Simulation summary

Compound & Symmetry & Case & Functional & Result \\
\hline
Ca2MgTe2S & Immm & - & DFT-HSE06 & calculated band gap 2.78 eV \\
orthorhombic TiMoAl$_2$ & Imm2 & (010) slab, 12.6-Å-thick slab & DFT-PBEsol & surface energy 2.01 J/m² \\